First-principles data

| compound | space group | functional | result |
|---|---|---|---|
| In3Al2PN3As | Pm | PET-OMAD-S (machine-learned potential) | modulus of rigidity (Hill average) 34.66 GPa; VRH Young's modulus 91.93 GPa; maximum phonon frequency at Γ (simulation cell) 754.6 1/cm; ν_VRH 0.326; polycrystalline longitudinal sound velocity 5.160 km s⁻¹; polycrystalline shear wave velocity 2.619 km s⁻¹ |
| Fe2CoGe | F-43m | MACE-MPA-0 (machine-learned potential) | modulus of rigidity (Hill average) 79.00 GPa; VRH Young's modulus 210.2 GPa; elastic modulus C11 258.9 GPa; elastic modulus C12 180.1 GPa; elastic modulus C44 125.4 GPa; ν_VRH 0.330 |
| monoclinic Cs5H4Br | C2/m, no. 12 | DFT-PBEsol | modulus of rigidity (Hill average) 6.39 GPa; VRH Young's modulus 15.65 GPa; ν_VRH 0.225; polycrystalline longitudinal sound velocity 2.227 km s⁻¹; polycrystalline shear wave velocity 1.327 km s⁻¹ |
| monoclinic ThZrTiO6 | Cm, no. 8 | DFT-PBEsol | modulus of rigidity (Hill average) 59.33 GPa; VRH Young's modulus 157.1 GPa; maximum phonon frequency at Γ (simulation cell) 733.6 1/cm; energy of mixing ΔE_mix (reference states: ThTi2O6 and ThZr2O6, both in space group C2/m) 11.91 meV atom⁻¹; ν_VRH 0.324; polycrystalline longitudinal sound velocity 5.998 km s⁻¹ |